Computed values

Task: estimate the HSE12 result for the (010) face of monoclinic La3Ni4Si2 in #12 (4.0 Å slab).
Answer: density of states within about 0.2 eV of the Fermi energy 0.378 states/eV per atom